First-principles data

Compound & Symmetry & Functional & Result \\
\hline
SrAu$_{10}$In$_2$ intermetallic & Fmmm & r²SCAN & mean Bader charge (Sr) 1.50 e; mean Bader charge (Au) -0.30 e; mean Bader charge (In) 0.76 e \\
Cs2PbF6 & P-3m1 & r²SCAN & mean Bader charge (Cs) 0.94 e; mean Bader charge (Pb) 2.47 e; mean Bader charge (F) -0.72 e \\
potassium iron fluoride K$_2$FeF$_5$ & Pnma & r2SCAN+U & mean Bader charge (K) 0.90 e; mean Bader charge (Fe) 2.11 e; mean Bader charge (F) -0.78 e \\
Sc2AgAl9 & P4/mmm & r²SCAN & mean Bader charge (Sc) 1.26 e; mean Bader charge (Ag) -1.02 e; mean Bader charge (Al) -0.17 e \\
La$_2$Pd$_4$InAl intermetallic & P-3m1 & r²SCAN & mean Bader charge (La) 1.55 e; mean Bader charge (Pd) -1.13 e; mean Bader charge (In) 0.28 e; mean Bader charge (Al) 1.13 e \\
barium silver telluride BaAg$_2$Te$_2$ & P-3m1 & r2SCAN+rVV10 & mean Bader charge (Ag) 0.15 e; mean Bader charge (Ba) 1.37 e; mean Bader charge (Te) -0.83 e \\
iron palladium sulfide FePd$_5$S & P4/mmm & r²SCAN & mean Bader charge (Fe) 0.87 e; mean Bader charge (Pd) -0.09 e; mean Bader charge (S) -0.42 e \\
rubidium copper fluoride Rb$_3$Cu$_2$F$_7$ & I4/mmm & r2SCAN+U & mean Bader charge (Rb) 0.90 e; mean Bader charge (Cu) 1.44 e; mean Bader charge (F) -0.80 e \\
lanthanum tin oxide La$_3$SnO$_6$ & Cmc2$_1$ & r²SCAN & mean Bader charge (La) 2.13 e; mean Bader charge (Sn) 1.78 e; mean Bader charge (O) -1.36 e \\
nickel tin germanide Ni$_{12}$Sn$_3$Ge & P4/mmm & r²SCAN & mean Bader charge (Ni) -0.16 e; mean Bader charge (Sn) 0.58 e; mean Bader charge (Ge) 0.21 e \\
Cs$_2$MnSiSe$_4$ & Fddd & r2SCAN+rVV10 & mean Bader charge (Cs) 0.82 e; mean Bader charge (Mn) 1.05 e; mean Bader charge (Si) 2.20 e; mean Bader charge (Se) -1.22 e \\
YCu$_5$ intermetallic & F-43m & r²SCAN & mean Bader charge (Y) 1.65 e; mean Bader charge (Cu) -0.33 e \\
silver palladium rhodium selenide AgPd$_2$Rh$_3$Se$_8$ & R3m & r²SCAN & mean Bader charge (Ag) 0.33 e; mean Bader charge (Pd) 0.22 e; mean Bader charge (Rh) 0.33 e; mean Bader charge (Se) -0.22 e \\
Ac$_2$O(CN$_2$)$_2$ & C2/c & r²SCAN & mean Bader charge (Ac) 2.29 e; mean Bader charge (C) 1.66 e; mean Bader charge (O) -1.45 e; mean Bader charge (N) -1.62 e \\
barium gold germanide BaAu$_7$Ge$_2$ & Cmmm & r²SCAN & mean Bader charge (Ba) 1.43 e; mean Bader charge (Au) -0.34 e; mean Bader charge (Ge) 0.47 e \\
C$_8$H$_8$N$_2$O$_4$ & P-1 & r2SCAN+rVV10 & mean Bader charge (C) 0.41 e; mean Bader charge (H) 0.15 e; mean Bader charge (O) -0.86 e; mean Bader charge (N) -0.51 e \\